Crystal, Space group, Functional, Remark, Bulk modulus B0 [GPa]
AlNbO4, I-4m2, MACE-MPA-0+D3(BJ) (machine-learned potential), -, 170
K2VCl3F, Immm, PBEsol, not the ground state, 33
Cu2MgOSe3Sn, Cm, MACE-MPA-0 (machine-learned potential), -, 52
Al4AsPSb2, Amm2, LDA, -, 67
LiZn3Zr4, P4/mmm, PET-OMat-S (machine-learned potential), -, 85
AlCu2S4Tl, I-42m, PBEsol, -, 77
HgMg4O5, I4/m, SevenNet-0 (machine-learned potential), -, 150
Ru2TaTi, Fm-3m, PET-OMAD-S (machine-learned potential), -, 231